Computed values

formula & space group & theory & maximum long-time d-shell magnetic moment in the paramagnetic phase [μB] & largest instantaneous d-shell moment m_inst [μB] & quasiparticle mass renormalization \\
\hline
SrCaPd2CuGe3 & P1 & PBEsol+DMFT & 0.019 & 0.699 & 1.007 \\